Crystal, System, Functional, Remark, Result
HI adsorbed on bare α-Al2O3(0001), "coverage 0.73 per nm², intact", rev-vdW-DF2//r2SCAN+rVV10, "not checked against measurements; at best metastable, as a reacted form is lower in r2SCAN+rVV10", adsorption energy E_ads (negative = exothermic) -0.50 eV
Al(N(CH3)2)2F adsorbate on the (110) face of RhAl terminated by aluminum and rhodium, -, rev-vdW-DF2, this method missed its lab check, "E_ads (negative if bound) -2.75 eV; E_form (ref. Al(s), CH4(g), NH3(g), HF(g), H2(g)) -0.77 eV"
NH3 on hydroxylated wz-ZnO(0001) with 5.6 nm⁻² bridging OH, 0.92 intact molecules per nm², rev-vdW-DF2//r2SCAN+rVV10, not checked against measurements; the slab has an unscreened polarization field; a bond of the surface opens, adsorption energy E_ads (negative = exothermic) -1.12 eV
C2H4 on Mo(110) with 8.0 preadsorbed O atoms per nm², surface cell area 1.12 nm², RPBE//rev-vdW-DF2, the same calculation in rev-vdW-DF2 missed its lab check on clean surfaces, E_ads (negative if bound) -0.31 eV; change in adsorption energy relative to the clean surface (positive = weaker binding) 0.64 eV
IrF5 adsorbed on Ir(111), -, rev-vdW-DF2, this method missed its lab check, "E_ads (negative if bound) -3.65 eV; ΔEf (vs. Ir(s), HF(g), H2(g)) 2.67 eV"
SiMe3(OH) adsorbed on bare TiN(100), 0.86 intact molecules per nm², rev-vdW-DF2, the same calculation in r2SCAN+rVV10 missed its lab check, adsorption energy E_ads (negative = exothermic) -0.90 eV
atomic O adsorbed on a free monolayer of h-BN, at an adsorbate coverage of 0.74 per square nanometre, r2SCAN+rVV10, not checked against measurements, adsorption energy E_ads (negative = exothermic) -1.61 eV; adsorption energy relative to ½ O2 1.22 eV
"B2H6 adsorbed on the hydroxylated (-111) surface of monoclinic HfO2 carrying 2.3 terminal OH, 2.3 bridging OH and 2.3 H2O per nm²", 0.76 intact molecules per nm², RPBE-D3//r2SCAN+rVV10, not checked against measurements, adsorption energy E_ads (negative = exothermic) -0.39 eV
SiH4 adspecies on the Si-terminated (011) surface of IrSi (cell axes b < a < c), -, r2SCAN+rVV10//rev-vdW-DF2, "the same calculation in rev-vdW-DF2 missed its lab check; some starts fell apart, so it may be short-lived", E_ads (negative if bound) -0.28 eV
"atomic H adsorbed on dried amorphous SiO2, with strained, exposed Si and 1.4 free OH per nm²", at an adsorbate coverage of 0.69 per square nanometre, rev-vdW-DF2//r2SCAN+rVV10, "the same calculation in r2SCAN+rVV10 missed its lab check; one small patch, and a learned potential made the glass; the surface is metastable, as it has a lower form; a bond of the surface opens", adsorption energy E_ads (negative = exothermic) -1.57 eV; adsorption energy relative to ½ H2 0.86 eV
bare m-ZrO2(-111) with adsorbed TiCl4, 0.75 intact molecules per nm², RPA@PBEsol//r2SCAN+rVV10, not checked against measurements, adsorption energy E_ads (negative = exothermic) -2.83 eV
atomic Cl adsorbed on Si-terminated tetragonal MoSi2(112) precovered with 3.2 CH per nm², surface cell area 1.24 nm², r2SCAN+rVV10//rev-vdW-DF2, the same calculation in rev-vdW-DF2 missed its lab check on clean surfaces, E_ads (negative if bound) -4.10 eV; change in adsorption energy relative to the clean surface (positive = weaker binding) -0.23 eV
RhCl(CO)2 adsorbed on Rh(111) precovered with 9.9 O per nm², 1.01 nm² cell, RPBE//rev-vdW-DF2, "the same calculation in rev-vdW-DF2 missed its lab check on clean surfaces; the layer rearranges into a higher form than its reference, and a lower one may exist; the search may have missed a lower arrangement of the layer", E_ads (negative if bound) -0.43 eV; change in adsorption energy relative to the clean surface (positive = weaker binding) 1.49 eV
"aniline adsorbed on Si(111), with one H on each top Si atom", 0.87 intact molecules per nm², RPA+rSE@PBEsol//r2SCAN+rVV10, not checked against measurements, adsorption energy E_ads (negative = exothermic) -0.38 eV
"GeH4 adsorbed on Ru(0001), with a full layer of H in fcc hollows", "coverage 0.99 per nm², intact", vdW-DF2, not checked against measurements, adsorption energy E_ads (negative = exothermic) -0.20 eV
atomic O on adsorbate-free rutile SnO2(110), at an adsorbate coverage of 0.78 per square nanometre, ωB97M-V//r2SCAN+rVV10, not checked against measurements; depends on the slab's thickness, adsorption energy E_ads (negative = exothermic) -2.12 eV; adsorption energy relative to ½ O2 0.55 eV
"H2S adsorbed on Ge(100)-(2×1) with one OH and one H per dimer, all OH on the same side of the row", 0.78 intact molecules per nm², HSE06-D3//r2SCAN+rVV10, not checked against measurements, adsorption energy E_ads (negative = exothermic) -0.50 eV
ZnMe2 adsorbed on bare W(110), 0.88 intact molecules per nm², rev-vdW-DF2, "the same calculation in r2SCAN+rVV10 missed its lab check; at best metastable, as a reacted form is lower in r2SCAN+rVV10", adsorption energy E_ads (negative = exothermic) -1.35 eV
H2S adsorbed on bare β-Si3N4(10-10), "coverage 0.76 per nm², intact", HSE06-D3//r2SCAN+rVV10, not checked against measurements, adsorption energy E_ads (negative = exothermic) -1.25 eV
H2S on clean anatase TiO2(001), 0.78 intact molecules per nm², r2SCAN+rVV10, "not checked against measurements; the real surface's reconstruction is left out; at best metastable, as a reacted form is lower in r2SCAN+rVV10; a bond of the surface opens", adsorption energy E_ads (negative = exothermic) -0.85 eV
N2H4 adsorbate on 4H-SiC(0001) with a complete Si–H termination layer, 1.02 intact molecules per nm², rev-vdW-DF2//r2SCAN+rVV10, not checked against measurements, adsorption energy E_ads (negative = exothermic) -0.18 eV
SiH3CH3 on (010)-oriented NiSi with a mixed Ni/Si terminating layer (crystal axes chosen so that b < a < c), -, RPBE//rev-vdW-DF2, the same calculation in rev-vdW-DF2 missed its lab check, "E_ads (negative if bound) -0.18 eV; formation energy taking CH4(g), SiH4(g) and H2(g) as reference states 0.14 eV"
C2H2 adsorbed on Al/Ni-terminated NiAl(110) precovered with 12.8 Al per nm², 0.94 nm² cell, r2SCAN+rVV10//rev-vdW-DF2, the same calculation in rev-vdW-DF2 missed its lab check on clean surfaces, E_ads (negative if bound) -2.20 eV; change in adsorption energy relative to the clean surface (positive = weaker binding) 0.25 eV
HCl adsorbed on bare hexagonal La2O3(0001), "coverage 0.83 per nm², intact", RPBE-D3//r2SCAN+rVV10, "not checked against measurements; at best metastable, as a reacted form is lower in r2SCAN+rVV10", adsorption energy E_ads (negative = exothermic) -0.16 eV